Computed values

Br adsorbed on clean Ru(0001), coverage 11.9 nm⁻², reaction HBr(g) → Br(surface) + 1/2 H2(g), in-plane supercell area: 0.76 nm2 | RPBE//r2SCAN+rVV10 (remark: r2SCAN+rVV10 missed its lab check; a rebuilt layer, which a real surface needn't reach) | integral reaction energy at this coverage, averaged from zero coverage: -0.41 eV
Ge-doped polar orthorhombic Hf0.5Zr0.5O2 (Pca2₁) with Ge on 6.25% of cation sites, +1% biaxial strain relative to the polar phase's (111) plane, lowest-energy orientation for this phase, one Hf15Zr15Ge2O64 SQS cell | r²SCAN (remark: not checked against measurements) | relative energy with respect to the ferroelectric Pca2_1 film: 0.0 meV per formula unit
elementary step MoO2(NH3)Cl2* → MoO2Cl2* + NH3* on the Mo/N termination of β-Mo2N(001) | harmonic transition-state theory on optB88-vdW//rev-vdW-DF2 (remark: the same calculation in rev-vdW-DF2 missed its lab check on barriers; the program warned about an electronic state; a lower minimum than the products' lies just after the saddle) | log₁₀(k_−1/s⁻¹), reverse step, per site with θ = 1 for each reacting adsorbate, T = 300 °C: 4.8
gas-phase dissociative ionization e⁻ + SiH2(OEt) → SiH(OEt)⁺ + H + 2 e⁻ | r2SCAN-D4//ωB97X-D3(BJ) (remark: not checked against measurements) | thermochemical threshold at 0 K: 10.57 eV
trisilylamine adsorbed on fluorinated β-Ga2O3(010), with 2.9 terminal F and 8.7 bridging F per nm², molecular adsorption, coverage 0.73 nm⁻² | r2SCAN+rVV10 (remark: the surface is metastable, as it has a lower form; at best metastable, as a reacted form is lower in r2SCAN+rVV10) | q_ads (Bader, net): 0.27 e | vacuum-level change caused by the adsorbate: -0.94 eV
CH2CHC adsorbed on the Si-terminated NiSi2(111) surface | rev-vdW-DF2 (remark: this method missed its lab check) | formation energy referenced to gas-phase CH4 and H2: 3.65 eV
an O vacancy with added H and F near the interface of amorphous Al2O3 on bixbyite In2O3(001), 0.0 Å into the bixbyite In2O3 from interface 1 | r²SCAN (remark: one site in one model; one charge is only metastable; the same calculation in HSE06 missed its lab check) | ε(+2/0) relative to the valence band maximum of bixbyite In2O3: 2.41 eV
amorphous-phase As2Se3, reaction As-As + H2O → As-OH + H-As of one molecule with one As-As bond, at one 2.57 Å bond picked for a low transition state and for a low product, with the attacked As bonded to 2 Se and 1 As, and the leaving As to 2 Se and 1 As at angles of 97° and 98° to the bond, before the molecule comes | r2SCAN+rVV10 (remark: a learned potential made the glass) | QTAIM charge of the attacked As center: 0.33 e | q_Bader(leaving As): 0.36 e
Si, substitutional carbon impurity paired with a hydrogen interstitial defect, charge +1, C3v symmetry, local vibrational mode: the highest of 4, mainly a stretch of C-H | r²SCAN | fractional contribution of the defect's hydrogen atom to the kinetic energy of the mode: 0.92 | fractional contribution of the defect's carbon atom to the kinetic energy of the mode: 0.08 | angle of the mode eigenvector to a ⟨111⟩ axis at the defect's hydrogen atom: 0 degrees
a free-standing (0001) film of 6 cation layers cut from α (corundum, R-3c) Al2O3, indexed on a 4.8 × 4.8 × 13.0 Å cell, bare | r2SCAN+rVV10 (remark: the same calculation in HSE06 missed its lab check; the k-mesh can miss a band edge) | ionization energy from the bulk VBM averaged over both surfaces: 6.79 eV
Al3Sc (Pm-3m), tungsten dopant on an aluminum site | r²SCAN | relaxation volume in a 216-site supercell: 2.2 Å^3 | nearest defect atom–Al distance: 2.79 angstrom | net atomic charge of the W defect atom from Bader analysis: -2.04 e
zinc-blende GeSi, hydrogen interstitial defect, ordered structure, -1 charge state, defect concentration 1×10²⁰ cm⁻³, electron-phonon scattering neglected | HSE06 (partly with r2SCAN force constants) + T-matrix and Boltzmann transport (remark: the same calculation in r2SCAN missed its lab check on dopants that give free carriers; from a small supercell, whose images affect the defect strongly; the real, disordered material conducts heat much less well) | mean defect-induced phonon scattering rate at 0.5 THz: 0.0051 ns⁻¹ | mean defect-induced phonon scattering rate at 1 THz: 0.089 ns⁻¹ | mean defect-induced phonon scattering rate at 1.5 THz: 0.55 ns⁻¹ | mean defect-induced phonon scattering rate at 2 THz: 2.8 ns⁻¹ | mean defect-induced phonon scattering rate at 3 THz: 45 ns⁻¹ | mean defect-induced phonon scattering rate at 4 THz: 24 ns⁻¹
gaseous Ga(SiHCl2)F2 | ωB97X-D3(BJ) | μ: 2.75 D
gas-phase dissociation RhCp(cod)⁺ → RhCp + cod⁺, cod: 1,5-cyclooctadiene | ωB97M-V//ωB97X-D3(BJ) (remark: not checked against measurements) | E_diss at 0 K: 5.41 eV
gas-phase dissociation AlMe2(CH2SiMe3)⁻ → AlMe(CH2SiMe3) + CH3⁻ | ωB97M-V//ωB97X-D3(BJ) (remark: not checked against measurements; the ion is at best metastable) | E_diss at 0 K: 3.54 eV
HfO2:(Sc,F) in the polar Pca2₁ phase, 6.25% cation-site Sc and 3.12% anion-site F, zero external stress, random alloy modelled by one Hf30Sc2O62F2 SQS | r²SCAN (remark: not checked against measurements) | bulk modulus (Voigt–Reuss–Hill average): 217 GPa | G_H: 115 GPa
amorphous InGaZnO4 (cooled at 3 K/ps), Ga atom (neighbours O at 1.79, 1.84, 1.89 and 1.95 Å; H at 2.09 Å; nearest metal Ga at 2.90 Å; 2.09 Å from the defect) at interstitial H (charge 0; as H on metal; nearest metals Zn at 1.8 Å, Ga at 2.1 Å, Ga at 2.4 Å, Ga at 2.6 Å and Ga at 3.3 Å) | HSE06 on r2SCAN geometries (remark: a learned potential made the glass; the structure isn't a minimum in HSE06; this form is never the stable one in HSE06) | s-channel spin population in the atom's projector augmented-wave sphere: -0.006 electrons | n_p↑ − n_p↓ within the atomic PAW sphere: -0.007 electrons | net spin of d character in the atom's projector augmented-wave sphere: 0.006 electrons
the product complex of the gas-phase ligand exchange Pt(CH3)3Cp + AlH3 → PtH(CH3)3 + AlH2Cp, singlet | r2SCAN-D4//ωB97X-D3(BJ) (remark: not checked against measurements) | H_rel (298 K, separated reactants as zero): -156.8 kJ/mol
β-ZrF4(100) bearing one additional ZrF4 unit, added Zr atom (originally bonded to 6 F) carrying 1 NH3, in-plane supercell area: 1.54 nm2 | r2SCAN+rVV10 | Bader charge q of the zirconium atom: 2.83 e | total Bader charge on the ligands: 0.14 e | displacement of the Zr atom away from the surface: -0.08 angstrom | shortest bond length between the Zr atom and the surface: 1.98 angstrom | number of unbroken bonds between the Zr atom and the surface: 4
a-InGaZnO (In:Ga:Zn = 1:2:1), O atom (bonded to 2 Ga and 1 Zn; 2.88 Å from the defect) at an O vacancy (charge 0; the missing O was bonded to 2 Ga and 1 Zn; nearest metals Zn at 1.6 Å, Ga at 1.6 Å, Ga at 1.6 Å, Ga at 3.1 Å and Ga at 3.3 Å) | r²SCAN (remark: not checked against measurements; a learned potential made the glass; with the core hole its sign may differ) | initial-state contribution to the O 1s binding energy shift from the average over O atoms in the defect-free film: 0.18 eV | change in the atom's initial-state O 1s binding energy on introducing the defect: 0.04 eV
gaseous NiOI, name: iodooxonickel | r2SCAN-D4//ωB97X-D3(BJ) (remark: not checked against measurements) | adiabatic electron affinity (AEA): 3.22 eV
cubic rocksalt (B1) GaN with magnesium and titanium substituting 25% and 25% of the cations, respectively, zero external stress, random alloy modelled by one Ga24Mg12Ti12N48 SQS | r²SCAN (remark: not checked against measurements) | lattice constant a: 4.256 angstrom
reaction CH3CH* → CH2CH* + H* on Ru/Si-terminated CsCl-type RuSi(110) | r2SCAN+rVV10//rev-vdW-DF2 (remark: not checked against measurements) | ΔE_rxn (species adsorbed separately): -0.20 eV
interstitial H in a stack of monoclinic HfO2(010) between W(110) electrodes with 5.6 more O per nm², depth in electrode 3.3 Å (from interface 1), sheet density 9.4×10¹³ cm⁻² | LAK (remark: one site in one model; not checked against measurements) | ΔE_f at the gate-electrode Fermi level, H2 molecules as reference: 0.97 eV